{"compound": "wurtzite GaN", "system": "nitrogen-site silicon, net magnetization 1 μB (q = +2), 2 μB (q = +1), metastable geometry for q = +2", "method": "r2SCAN meta-GGA", "remark": "one charge is never the lowest (negative U); the same atoms are lower as another defect; the carrier changes its orbital on the way; such barriers missed their lab check, and real ones can be far lower", "Marcus activation energy for electron capture by the defect in charge state +2 [eV]": 2.38, "classical hole-capture energy barrier from the crossing of the configuration-coordinate curves, initial charge +1 [eV]": 0.08, "Marcus barrier for valence-band hole capture by the +1 charge state [eV]": 0.08}
{"compound": "HfZrO₄", "space_group": "Pc", "system": "oxygen-site fluorine neighboring hafnium-site silicon, polar orthorhombic phase, Hf and Zr in alternate (001) planes, charge -1, on the O site with 2 Hf at 2.13 to 2.25 Å and 2 Zr at 2.13 to 2.26 Å, atom: Si with 3 O at 1.73 to 1.80 Å, part of the defect", "method": "PBEsol ΔSCF on r2SCAN geometries", "remark": "such values missed their lab check; the frozen core may make Si's shifts 10 to 20% too large", "Si 2p XPS chemical shift vs. Si on the Hf site (q = 0) [eV]": -2.52}